First-principles data

PBE0@PBE run on monoclinic Al1 Ga1 In1 P3 (Cm) finished: theoretical direct gap E_g,dir = 2.916 eV